Compound, Symmetry, Case, Method, Remark, Result
surface decomposition of CH3CCHCCH* to CH2CCHCCH* + H* on the Al termination of NiAl(100), -, -, rev-vdW-DF2, not checked against measurements, reaction energy (each species adsorbed separately) -0.02 eV
alpha-quartz SiO2, P3221, "sulfur atom occupying an oxygen lattice site paired with interstitial oxygen (S_O–O_i), lowest-energy configuration for each charge state", DD-r2SCAN, not checked against measurements, transition level above valence band (+1/0) 4.09 eV; pressure coefficient of the transition level's height above the valence band (+1/0) 33 meV/GPa; pressure coefficient of the transition level's depth below the conduction band (+1/0) 96 meV/GPa
adsorbate-free β-Si3N4(10-10), -, "N atom (bonded to H and 2 C, and to Si of the surface) of intact adsorbed HNMe2, adsorbate coverage of 0.76 per nm²", PBEsol ΔSCF on r2SCAN+rVV10 geometries, "its lab check passed, but had no case like this; a bond of the surface opens", "core-level N 1s binding energy (from the vacuum level of the adsorbate-free surface, calibrated to one measured line) 408.06 eV; core-level N 1s binding-energy shift (relative to the substrate's own line) 4.40 eV"
diffusion of the pair of substitutional Mg and a vacancy on Si sites along the (110) twin boundary in MnP-type NiSi, -, -, RPBE, not checked against measurements, "migration barrier (along [001]) 1.74 eV; migration barrier (along [1-10]) 1.74 eV; migration barrier in the easiest direction minus the bulk's 0.50 eV; migration barrier in the easiest direction minus the bulk's, plus the segregation energy -0.60 eV"
(110) CuCl, -, "ligand transfer Cl* + Zn(C2H5)2 → C2H5* + ZnCl(C2H5), which hands C2H5 to a top Cu atom (originally bonded to 3 Cl), surface unit cell of 1.60 nm²", transition-state theory on rev-vdW-DF2//r2SCAN+rVV10, "r2SCAN+rVV10 missed its lab check on barriers; the products lie above the transition state; the saddle may be that of another motion; the whole slab distorted, so it may not be the real surface", "log10 of the rate constant of crossing the barrier in s⁻¹ (from the adsorbed state, 150 °C) 6.3; log10 of the rate constant of crossing the barrier in s⁻¹ (from the adsorbed state, 250 °C) 7.5; log10 of the rate constant of crossing the barrier in s⁻¹ (from the adsorbed state, 350 °C) 8.4"
amorphous HfO2 slab bearing 6.7 OH per square nanometer of surface, -, "gain peak (mostly the O-H stretch of weakly hydrogen-bonded OH bonded to two Hf) in the infrared difference spectrum (after less before, reacting groups only, field normal to the surface, 20 cm-1 line width) of the step O-H* + SiMe3(NMe2) → O-SiMe3* + HNMe2, 1.2 nm² supercell", r2SCAN+rVV10, "such values missed their lab check in r2SCAN+rVV10; one small patch, and a learned potential made the glass; the product may have lower forms", harmonic wavenumber 3802 cm-1
an O vacancy with added H near the interface of amorphous ZrO2 on amorphous Al2O3, -, 0.1 Å into the amorphous Al2O3 from interface 1, HSE, one site in one model; the defect moves or rebonds away from this site, "net spin moment (charge state +1) 0.00 μB; length of the H atom's shortest bond, to Al (charge state +1) 1.637 Å; intrinsic atomic orbital (IAO) charge of the H atom (charge state +1) -0.24 e"
bare β-Mo2N(001), -, "etch step *Mo + *NH2 + HF(g) → *Mo-F + NH3(g) (HF turning NH2 into NH3; once the site has reacted with 2 HF), 1.44 nm² cell", r2SCAN+rVV10, "its electronic state is in doubt; r2SCAN+rVV10's magnetism here may be an artefact; the surface is metastable, as it has a lower form", length of the new Mo-F bond in the product 2.19 Å
bare rutile TiO2(110), -, "ordered monolayer of the carboxylic acid C11H5F17O2 (R-COOH → RCOO* + H*, R = 1H,1H,2H,2H-perfluorodecyl, H* on a surface anion), surface density 2.61 molecules per nm², 1 in each cell", r2SCAN+rVV10 on rev-vdW-DF2 geometries, this kind of calculation missed its lab check; sensitive to the slab's thickness; such changes were mostly too negative, "change in work function on coating (the step in the vacuum level, with no band bending) -0.22 eV"
Hf adatom on free-standing 1L 1H-MoTe2 with one top-face Te atom exchanged for O, -, -, HSE06+rVV10 on r2SCAN+rVV10 geometries, the same calculation in r2SCAN+rVV10 missed its lab check; the top is a crossing of two electronic states; the atom pulls one of the sheet's from its place, energy relative to the free atom (at the transition state for passing through) -2.18 eV; energy relative to an adatom on the pristine sheet (at the transition state for passing through) 0.03 eV
amorphous In-Ga-Zn oxide (In:Ga:Zn = 2:1:1), -, "O atom (neighbours In at 2.08 Å (which has 4 O), In at 2.20 Å (5 O), In at 2.22 Å (5 O), In at 2.23 Å (5 O); 2.3 Å from the defect) at an O vacancy (charge 0; the missing O was bonded to 3 In; nearest metals In at 1.7 Å, In at 1.9 Å, In at 2.3 Å, In at 3.1 Å and Ga at 3.3 Å), 1 eV broadening, energy scale calibrated to ZnO's measured peak", LAK with a full core hole on r2SCAN geometries, such values missed their lab check; a learned potential made the glass, onset of the O K-edge absorption (where the cross-section reaches 0.25 Mb) 531.12 eV; centroid of the O K-edge absorption (over 528 to 548 eV) 538.23 eV; peak energy of the O K-edge absorption (1st of 3 peaks) 533.5 eV; peak energy of the O K-edge absorption (2nd of 3 peaks) 537.9 eV; peak energy of the O K-edge absorption (3rd of 3 peaks) 545.1 eV
Zr-N bond-breaking reaction in wet etching of an oxidized zirconium nitride surface (modeled as the cluster Zr(OH)3-NHZr(OH)3) by aqueous HF, -, "plus 3 explicit H2O, etchant conc. 1 M, route beginning with attachment of the incoming group to the metal", ωB97M-V/SMD//B3LYP-D4, "this method missed its lab check; the metal has fewer neighbors than in many solids, so may react far more easily than its film; the metal may hold too few waters; ωB97M-V's barriers on metals are below measured ones; forms with a further bridge, which can be much lower, were left out", "Gibbs energy barrier at 25 °C (largest rise from the reactants or any minimum reached first) 56.1 kJ/mol; log10 of the Eyring rate per bond in s⁻¹ (25 °C, 1 mol/L of etchant) 3.0"